{"formula": "Al2S3", "sg": "Cc", "xc": "r2SCAN meta-GGA", "total (electronic + ionic) dielectric constant": 8}
{"formula": "LiSr2NaCl6", "sg": "No. 146", "xc": "GGA-PBEsol", "total (electronic + ionic) dielectric constant": 7}
{"formula": "TiGe2O6", "sg": "No. 162", "xc": "DFT-LDA", "total (electronic + ionic) dielectric constant": 29}
{"formula": "KCsH2S2", "sg": "No. 6", "case": "+2% biaxial strain in the (100) plane, other dimensions held", "xc": "GGA-PBEsol", "total (electronic + ionic) dielectric constant": 12}